DFT results

At the AM05 level, ZrMnGe (P-62m, hexagonal) (spins parallel) shows a net magnetic moment of 0.78 μB per atom.
At the DFT-HSE06 level, CoNiZnO4 (Imma, orthorhombic) shows a net magnetic moment of 0.14 μB per atom.
According to DFT-r2SCAN, antiperovskite Co3CuN has a net magnetic moment of 1.00 μB per atom.
At the vdW-DF-cx level, Mn2Fe3Tl4 (P-3m1, trigonal) (at 12 GPa) shows a net magnetic moment of 1.49 μB per atom.
At the DFT-r2SCAN level, Pb2RuTaO6 (P4/mmm, tetragonal) (at 5 GPa) shows a net magnetic moment of 0.10 μB per atom.
At the DFT-PBEsol level, gadolinium orthovanadate (P4/nbm, tetragonal) shows a net magnetic moment of 1.17 μB per atom.
At the DFT-HSE06 level, Cs2MoI3Br3 (P-3m1, trigonal) (+2% biaxial strain in the (0001) plane, other dimensions held) shows a net magnetic moment of 0.22 μB per atom.
According to optB86b-vdW+SOC, MoMn3 (Cmcm, orthorhombic) has a net magnetic moment of 0.72 μB per atom.
At the AM05 level, cobaltous oxide (P42/mmc, tetragonal) (remark: doubtful) shows a net magnetic moment of 0.28 μB per atom.
According to TASK, C14H10Cl4FeO2S7 (P-1, triclinic) has a net magnetic moment of 0.13 μB per atom.
According to DFT-r2SCAN, Cu2WO5 (C2/m, monoclinic) has a net magnetic moment of 0.12 μB per atom.
At the r²SCAN-L level, CoPd2 (Pnma) shows a net magnetic moment of 0.87 μB per atom.
At the HSE12 level, Sr2RuFeS6 (C2/m, monoclinic) shows a net magnetic moment of 0.79 μB per atom.
According to DFT-r2SCAN, RuFe2ZnC (P4/mmm, tetragonal) (+2.4% uniaxial strain along [001]) has a net magnetic moment of 0.91 μB per atom.
At the optPBE-vdW level, Ti2FeCo9 (P4/mmm, tetragonal) shows a net magnetic moment of 0.57 μB per atom.
According to DFT-r2SCAN, Co4CuIn3 (P4/mmm, tetragonal) has a net magnetic moment of 0.63 μB per atom.